DFT results

formula & system & functional & remark & result \\
\hline
monoclinic ZrO2 & N–Hf defect pair (NO–HfZr), charge +2, spin 1/2, on the O site with 3 Zr at a mean 2.09 Å, about C1 symmetry, nucleus: Zr with 7 O at 2.07 to 2.31 Å, 3.15 Å from the atom with the most spin & PBEsol on HSE06 geometries & - & ⁹¹Zr quadrupole coupling constant CQ -44.5 MHz; atomic spin population (Voronoi partitioning) 0.009 electrons \\
amorphous oxide with a metal composition of In:Ga:Zn = 10:1:1 & O atom (bonded to 3 In and 1 Zn at 1.99 to 2.29 Å), quenched, defect-free, sample ID 6 & LAK on r²SCAN geometries & such values missed their lab check; a learned potential made the glass & ¹⁷O QCC (C_Q) 1.96 MHz \\